ordered In0.5Sc0.5N (No. 156) by BLYP => bulk modulus K 119 GPa
rhodplumsite (Rh3Pb2S2), -1% biaxial strain in the (0001) plane by GGA-PBEsol => computed Eg 0.0 eV